r²SCAN predicts that ReMg2N3 (No. 12) has a ρ of 7.73 g cm⁻³, a cohesive energy of 4.90 eV/atom and a D(EF) of 0.34 per eV per atom. r²SCAN predicts that Os4Re4HfScHo2 (No. 156) has a ρ of 16.38 g cm⁻³, an energy above the convex hull of competing phases of 54 meV atom⁻¹ and a D(EF) of 0.72 per eV per atom. r²SCAN gives Sc35GeN32 (No. 156) a ρ of 4.26 g cm⁻³, an energy above the convex hull of competing phases of 20 meV atom⁻¹, a cohesive energy of 6.46 eV/atom and a D(EF) of 0.13 per eV per atom. r²SCAN gives Sc3Lu3Gd10O24 (No. 146) a ρ of 7.43 g cm⁻³, an energy above the convex hull of competing phases of 31 meV atom⁻¹ and a cohesive energy of 7.08 eV/atom. r²SCAN gives Cd8Ni9Mn4 (No. 83) a ρ of 8.03 g cm⁻³, a cohesive energy of 3.03 eV/atom and a D(EF) of 0.351 per eV per atom. r²SCAN predicts that ThBe4O6 (No. 121) has a ρ of 6.06 g cm⁻³, an energy above the convex hull of competing phases of 179 meV atom⁻¹ and a cohesive energy of 6.60 eV/atom. r²SCAN predicts that iron palladium (No. 129) has a ρ of 9.82 g cm⁻³, an energy above the convex hull of competing phases of 9 meV atom⁻¹, a cohesive energy of 4.50 eV/atom and a D(EF) of 0.61 per eV per atom. r²SCAN gives VNb4S4 (No. 87) a ρ of 6.09 g cm⁻³, an energy above the convex hull of competing phases of 35 meV atom⁻¹, a cohesive energy of 5.73 eV/atom and a D(EF) of 0.48 per eV per atom. r²SCAN predicts that monoclinic lanthanum orthovanadate has a ρ of 5.05 g cm⁻³, an energy above the convex hull of competing phases of 10 meV atom⁻¹ and a cohesive energy of 6.59 eV/atom. Measurements on AlMo3 (Pm-3n) find a density of 8.619 g/cm³ (X-ray). GGA-PBEsol gives Cr3Si-type AlMo3 a ρ of 8.78 g cm⁻³, an energy above the convex hull of competing phases of -130 meV atom⁻¹ and a D(EF) of 0.42 per eV per atom. r²SCAN predicts that ScCdTeS (No. 139) has a ρ of 4.54 g cm⁻³, an energy above the convex hull of competing phases of 322 meV atom⁻¹, a cohesive energy of 3.64 eV/atom and a D(EF) of 0.31 per eV per atom. r2SCAN+rVV10 predicts that Ti2GaNaO6 (No. 63) has a ρ of 3.98 g cm⁻³, an energy above the convex hull of competing phases of 46 meV atom⁻¹ and a cohesive energy of 5.95 eV/atom. r2SCAN+rVV10 predicts that Sr3SiO (No. 62) has a ρ of 4.02 g cm⁻³, an energy above the convex hull of competing phases of -24 meV atom⁻¹ and a cohesive energy of 4.23 eV/atom. r²SCAN predicts that MnSmSi2 (No. 63) has a ρ of 6.05 g cm⁻³, an energy above the convex hull of competing phases of -11 meV atom⁻¹ and a D(EF) of 0.28 per eV per atom. r2SCAN+rVV10 gives Li4Ge (No. 87) a ρ of 2.14 g cm⁻³, an energy above the convex hull of competing phases of 12 meV atom⁻¹, a cohesive energy of 2.43 eV/atom and a D(EF) of 0.12 per eV per atom. r²SCAN gives CoSc9Ga2Ta3Nb9O48 (P1) a ρ of 5.57 g cm⁻³ and an energy above the convex hull of competing phases of 15 meV atom⁻¹. r²SCAN gives MoSb2O8 (No. 13) a ρ of 4.63 g cm⁻³, an energy above the convex hull of competing phases of 56 meV atom⁻¹ and a cohesive energy of 4.64 eV/atom. r2SCAN+U+rVV10 gives Co8AlTi3TcSi16O51 (P1) a ρ of 2.56 g cm⁻³ and an energy above the convex hull of competing phases of 106 meV atom⁻¹. r²SCAN gives AuPdY (No. 107) a ρ of 10.85 g cm⁻³, a cohesive energy of 4.77 eV/atom and a D(EF) of 0.47 per eV per atom. r2SCAN+U gives CrNi8Ge7Te8O48 (No. 149) a ρ of 6.14 g cm⁻³ and an energy above the convex hull of competing phases of 26 meV atom⁻¹. r²SCAN predicts that Sc5Tl3O12 (No. 1) has a ρ of 6.58 g cm⁻³, an energy above the convex hull of competing phases of 43 meV atom⁻¹ and a cohesive energy of 5.67 eV/atom. r2SCAN+D4 predicts that tetraindium triselenide (No. 164) has a ρ of 5.28 g cm⁻³, an energy above the convex hull of competing phases of 74 meV atom⁻¹ and a D(EF) of 0.01 per eV per atom. r2SCAN+rVV10 gives Nb3MgS6 (No. 193) a ρ of 4.42 g cm⁻³, a cohesive energy of 5.50 eV/atom and a D(EF) of 0.337 per eV per atom. r²SCAN gives SrRu2O6 (P-31m) a ρ of 5.17 g cm⁻³, an energy above the convex hull of competing phases of -46 meV atom⁻¹ and a cohesive energy of 5.16 eV/atom. r²SCAN predicts that Ga4Pt17Mg3 (No. 139) has a ρ of 16.89 g cm⁻³, an energy above the convex hull of competing phases of 35 meV atom⁻¹, a cohesive energy of 5.28 eV/atom and a D(EF) of 0.68 per eV per atom. r2SCAN0 gives CuY8Sr3F32 (No. 8) a ρ of 4.65 g cm⁻³ and an energy above the convex hull of competing phases of 58 meV atom⁻¹. r²SCAN predicts that RbMgPO4 (Pnma) (no spin) has a ρ of 2.95 g cm⁻³ and a cohesive energy of 5.16 eV/atom. r2SCAN+U predicts that MnCu16Sr7O24 (No. 1) has a ρ of 5.51 g cm⁻³. r2SCAN+rVV10 gives Ta3TiS6 (No. 182) a ρ of 7.30 g cm⁻³, an energy above the convex hull of competing phases of -35 meV atom⁻¹, a cohesive energy of 6.27 eV/atom and a D(EF) of 0.08 per eV per atom. r2SCAN+rVV10 gives Au3Cs2 (No. 64) a ρ of 9.22 g cm⁻³, a cohesive energy of 2.89 eV/atom and a D(EF) of 0.33 per eV per atom. r²SCAN predicts that Li3As4O12 (No. 12) has a ρ of 4.54 g cm⁻³, an energy above the convex hull of competing phases of 189 meV atom⁻¹ and a cohesive energy of 4.04 eV/atom. r2SCAN+rVV10 predicts that TaTi3N4 (No. 221) has a ρ of 8.10 g cm⁻³, an energy above the convex hull of competing phases of 62 meV atom⁻¹, a cohesive energy of 7.10 eV/atom and a D(EF) of 0.42 per eV per atom.